First-principles data

When a neutral Te vacancy in Ti2Te in I4/mmm, No. 139 (27-atom cell, Ti-rich growth conditions) is calculated with DFT-HSE06 (remark: doubtful: it includes the strain energy of another functional's geometry), the ΔE_f is 2.65 eV.
We ran WC on Sr2RhGa6 in P-3m1, No. 164 (remark: doubtful: it includes the strain energy of another functional's geometry) and found that its formation energy from the elements is -0.52 eV atom⁻¹.
We ran SCAN0 on Ge on the Sb site (8-fold site) in Cs6AlSb3 in P21/m, No. 11 (on 1 of 12 sublattice sites) (remark: doubtful: the step to a band edge, which was taken from another method's bands, may not hold here) and found that its computed largest spacing between adjacent energy levels near the Fermi level is 1.800 eV and its computed energy gap between occupied and unoccupied states is 1.800 eV.
We ran DFT-PBEsol on CsKPdH6 in F-43m, No. 216 and found that its formation energy from the elements is -0.27 eV atom⁻¹.